Compound & Space group & System & Functional & Remark & Result \\
\hline
Ru(cyclo[CH2CHCHCHCHCH]) adsorbed on Ru(0001) precovered with 3.9 CO per nm² & - & A = 1.02 nm² & RPBE//rev-vdW-DF2 & the same calculation in rev-vdW-DF2 missed its lab check on clean surfaces & reaction energy of formation from solid ruthenium, gaseous CH$_4$ and gaseous H$_2$ 7.87 eV \\
gas-phase formation of AlH(CH$_3$S)(CH$_3$) and CH$_4$ from AlH(CH$_3$)$_2$ and CH$_3$SH by protonolysis & - & - & r2SCAN-D4//ωB97X-D3(BJ) & - & 298 K reaction enthalpy -118.4 kJ mol⁻¹ \\
single Ir adatom at an A step (with a square microfacet) of fcc Co(111) & - & - & RPBE & the same calculation in r2SCAN+rVV10 missed its lab check on barriers & migration barrier on the upper terrace, by hopping 0.111 eV; step-edge diffusion barrier (hopping along the step's foot) 0.416 eV; descent saddle-point energy for the hop mechanism, relative to the upper-edge adsorption site 0.985 eV; E$_{ES}$ (hopping), descent saddle relative to terrace saddle 0.861 eV; descent saddle-point energy for the exchange mechanism, relative to the upper-edge adsorption site 0.022 eV; ESB for descent by exchange (descent transition state relative to terrace transition state) -0.102 eV \\
zinc-blende GaP & F-43m & O on P's site next to Si on Ga's site, charge +1, spin 1/2, about Cs symmetry, nucleus: Ga with 3 P at 2.33 to 2.36 Å, with the most spin, mean of 2 alike & HSE06 & this charge is never the stable one; the isotropic part lacks core polarization & ⁶⁹Ga principal hyperfine coupling constant (smallest in magnitude) 529 MHz; ⁶⁹Ga principal hyperfine coupling constant (second largest in magnitude) 533 MHz; gallium-69 hyperfine parameter along the principal axis of strongest coupling 689 MHz \\
tetragonal SrTiO$_3$ & I4/mcm & $\mathrm{W_{Ti}}$, charge +1, spin 1/2, about C1 symmetry, nucleus: O with 1 W at 1.94 Å, 1 Ti at 2.01 Å and 2 Sr at 2.72 to 2.74 Å, 1.94 Å from the atom with the most spin & HSE06 & some of the distortion may be the host's own & ¹⁷O hyperfine coupling (A$_{xx}$ + A$_{yy}$ + A$_{zz}$)/3 2.79 MHz; A$_{dip}$(¹⁷O) (A∥ = A$_{iso}$ + 2A_dip) -3.65 MHz; quadrupolar coupling constant χ of oxygen-17 -1.54 MHz; asymmetry of the EFG tensor 0.25; Voronoi atomic spin population ρ 0.034 electrons; p-orbital spin population in the atom's PAW sphere 0.006 electrons \\
gas-phase dissociative electron attachment e⁻ + MgCl(NHtBu) → Mg(NHtBu)⁻ + Cl & - & - & CCSD(T)//ωB97X-D3(BJ) & not checked against measurements & thermochemical threshold at 0 K 3.74 eV \\
process HCl + AlCl2(SbH2)(H2O) → AlCl3(H2O) + SbH3 in the aqueous phase & - & undissociated solutes at 1 mol L⁻¹ in pure water, no explicit solvent molecules & ωB97M-V/C-PCM//B3LYP-D4 & checked against only a few measurements & G(products) − G(reactants) at 25 °C -106.4 kJ mol⁻¹ \\
A-type La$_2$O$_3$ & - & $\mathrm{Sb_{La}}$, net magnetization 1 μB (q = -1), 0 μB (q = -2), metastable geometry for q = -1 & HSE06 & one charge is never the lowest (negative U); the host also self-traps holes; such energies were too low in their lab check & E$_{em}$ for hole capture at q = -2 (vertical, if radiative) 2.22 eV; vertical photoionization energy for hole emission from charge state -1 4.29 eV \\
hydroxylated m-HfO$_2$($\bar{1}$11) with terminal and bridging OH coverages of 2.3 and 2.3 nm⁻² & - & surface O atom (bonded to Hf, and to Zr of the adsorbate; accepting an H bond from O; level with the adsorbate-free surface's top heavy atom) beside the adsorbed product of the step O-Zr(C5H5)(NMe2)2* + H2O → O-Zr(C5H5)(NMe2)(OH)* + HNMe2 (earlier: ZrCp(NMe2)3 binds at O-H and loses NMe2 as HNMe2), adsorbed at a surface density of 0.76 × 10¹⁴ per cm² & PBEsol ΔSCF on r2SCAN+rVV10 geometries & its lab check passed, but had no case like this; the product may have lower forms & BE(O 1s) relative to E$_{vac}$ of the surface prior to adsorption (single-line experimental calibration) 535.00 eV; oxygen 1s core-electron binding energy shift (ΔCEBE) from the same level in the substrate -0.35 eV \\
GeSe in non-crystalline form & - & reaction Ge-Se + HF → Ge-F + H-Se of one molecule with one Ge-Se bond, attack on Ge bonded to 2 Se and 2 Ge, at one 2.37 Å bond chosen for a low-energy TS, the leaving Se linking 2 Ge at 113° & r2SCAN+rVV10 & this method missed its lab check on reaction energies; a learned potential made the glass; the attacked bond doesn't fully break & net reaction energy E$_{rxn}$ (reference: molecule in vacuum and empty glass matrix, negative values favorable) 0.11 eV \\
rutile GeO$_2$ & - & $\mathrm{Si_{Ge}}$-$\mathrm{V_{O}}$ associate, charge +1, spin 1/2, about C2v symmetry, nucleus: Ge with 5 O at 1.83 to 1.90 Å, with the most spin, mean of 2 alike & HSE06 & this charge is never the stable one & ⁷³Ge quadrupolar coupling constant 18.3 MHz; asymmetry of the EFG tensor 0.40; Voronoi atomic spin population ρ 0.235 electrons; atomic s spin population ρ$_s$ (PAW sphere) 0.060 electrons; p-orbital spin population in the atom's PAW sphere 0.052 electrons; integrated d spin density inside the atomic PAW sphere 0.013 electrons \\
h-BN & P6$_3$/mmc & $\mathrm{N_{B}}$-$\mathrm{N_{B}}$ associate, at the measured lattice, charge -1, spin 1/2, about C1 symmetry, nucleus: B with 3 N at 1.43 to 1.44 Å, 2.43 Å from the atom with the most spin & PBEsol on HSE06 geometries & a lower, rearranged state exists & isotropic ¹¹B hyperfine coupling constant 12.5 MHz; dipolar hyperfine coupling T of ¹¹B (A∥ = a$_{iso}$ + 2T) 1.68 MHz; e²qQ/h for ¹¹B 3.29 MHz; Voronoi atomic spin population ρ 0.010 electrons \\